First-principles data

[DFT (PBEsol)] SrLaSi2 (Pmc21) (remark: without LO-TO splitting): highest Γ-point phonon frequency = 334 1/cm
[HSE06 hybrid DFT] Sn3Si3N8 (R-3m): calculated electronic band gap = 2.82 eV
[r2SCAN meta-GGA] Ba2AuP (R-3m): cell volume per atom = 36.7 Å^3/atom
[GW (G₀W₀@HSE06)] YTlGeI6 (P312): calculated electronic band gap = 4.13 eV
[DFT (PBEsol)] ordered SnS0.25Se0.75 (Pmmm): formation energy from the elements = -0.45 eV atom⁻¹
[DFT (PBEsol)] SrNiSi (P4/nmm): formation energy from the elements = -0.54 eV atom⁻¹
[DFT (PBEsol)] Au2S (Pn-3m), at 4 GPa (remark: without LO-TO splitting): highest Γ-point phonon frequency = 438 1/cm
[r2SCAN meta-GGA] Mg4ZnO5 (R-3m): lowest Γ-point phonon frequency excluding acoustic modes (imaginary reported as negative) = 112.8 1/cm, mean electronic dielectric constant ε∞ = 3.269, isotropically averaged refractive index n(λ → ∞) = 1.808, linear birefringence (e-ray index minus o-ray index) = -0.014
[r²SCAN-L] zirconium orthosilicate (ZrSiO4) (I41/amd), (110) biaxial strain, ε = +1%: E(ε) − E(0) = 1.995 meV atom⁻¹, ⟨σ∥⟩ (tension positive) = 3.126 GPa
[r2SCAN meta-GGA] strontium aluminum niobate (Sr2AlNbO6) (Fm-3m), +4.5% strain along [111], no Poisson relaxation: E(ε) − E(0) = 24.54 meV atom⁻¹, uniaxial normal stress (compression negative) = 14.22 GPa
[rev-vdW-DF2] CdPtSn2O6 (Cmmm): DOS within ~0.2 eV of EF = 0.080 states/eV per atom
[PET-OMat-S (machine-learned potential)] Hf6CdAg5 (Cmm2): lowest Γ-point phonon frequency excluding acoustic modes (imaginary reported as negative) = 53.52 1/cm